Calculated properties

[PET-OMat-S (machine-learned potential)] Ge3SiSn2 (space group No. 156), neutral Si_Sn (site 1 of 4), 36-atom cell, from the pure elements: ΔE_f = -0.05 eV
[DFT (r2SCAN)] ScAlN2 (space group R-3m), neutral Al-on-Sc antisite, under +2% of biaxial strain in the (0001) plane ({111} on the underlying cubic axes), 32-atom cell, from the pure elements (remark: doubtful: it includes the strain energy of another functional's geometry): ΔE_f = 1.70 eV
[DFT (PBE)] hafnium tantalum niobium carbide HfTa2Nb2C5 (space group No. 8), neutral V_C (next to 3 Nb and 3 Ta), 30-atom cell, from the pure elements: ΔE_f = -0.10 eV
[DFT (r2SCAN)] indium gallium aluminum phosphide InGa3AlP5 (space group No. 160), neutral V_P (site 3 of 5), 40-atom cell, from the pure elements: ΔE_f = 4.31 eV
[DFT (PBE)] bcc V, neutral Va_V, 32-atom cell, from the pure elements (remark: doubtful: it includes the strain energy of another functional's geometry): ΔE_f = 2.22 eV [lab value: V (bcc, Im-3m): vacancy formation energy = 2.1 eV]
[DFT (r2SCAN)] indium gallium selenide InGa3Se4 (space group No. 156), neutral V_Se (site 4 of 4), 32-atom cell, from the pure elements (remark: doubtful: it includes the strain energy of another functional's geometry): ΔE_f = 3.34 eV
[DFT (PBE)] GeSb2Te4, neutral Te_Sb (site 2 of 2) in a sheet, 28-atom cell, from the pure elements: ΔE_f = 0.86 eV
[DFT (PBE)] Ge4SiSn3 (space group No. 156), neutral V_Sn (site 3 of 3), 32-atom cell, from the pure elements: ΔE_f = 2.24 eV
[DFT (PBE)] tantalum carbide TaC (space group No. 194), neutral V_Ta, 32-atom cell, C-rich: ΔE_f = 3.24 eV
[DFT (PBEsol)] CSi (space group No. 119), neutral Li_i, under +1% of biaxial strain in the (001) plane, 32-atom cell, Si-rich (remark: doubtful): ΔE_f = 1.79 eV
[PBEsol+D3] trigonal Se (space group P3221), neutral H interstitial, 27-atom cell, from the pure elements (remark: doubtful: it includes the strain energy of another functional's geometry): ΔE_f = 0.55 eV
[PET-OMat-S (machine-learned potential)] CN4Nb2Ti3 (space group No. 8), neutral V_N (site 3 of 4), 30-atom cell, from the pure elements: ΔE_f = 2.33 eV